First-principles data

[r²SCAN] AlIn2NP2 in Imm2, no. 44, (010) face, 9.8 Å film: CBM depth below vacuum = 4.3 eV
[HSE06] Pt4Se3S in P-1, no. 2: calculated E_gap = 1.0 eV
[HSE06] Co4VZr in F-43m, no. 216 (remark: doubtful: the cells may be in different spin or electronic states, so their differences needn't come from the stated change): DOS within ~0.4 eV of EF = 0.495 states/eV per atom, spin polarization near EF = -22.03 %, highest spin moment of any atom = 1.792 μ_B
[GGA-PBEsol] LiMnAsO5 in P-1, neutral Li vacancy, 32-atom cell: total magnetization of the cell = 1 μ_B, highest spin moment of any atom = 2.485 μ_B